Calculated properties

Crystal  System  Method  Remark  Net Ru growth per cycle (100 °C) [atoms/nm²]  Net Ru growth per cycle (200 °C) [atoms/nm²]
Ru growth on Ru(0001) by thermal ALD, half-cycle A: Ru(CH₂CHCHCH₂)(CO)₃, half-cycle B: O₃  doses: 10 Pa for 2 s then 100 Pa for 10 s, with 5 s purges  a mean-field microkinetic model on optB88-vdW//rev-vdW-DF2 (worse than guessing on published processes)  this model missed its lab check; the precursor already loosens a ligand as it lands; the model has no sink for the precursor's carbon, so any that stays limits growth; no growth of Ru, with solid RuO2 favoured; that may be false, as this functional puts deposition too far uphill  0.00  0.00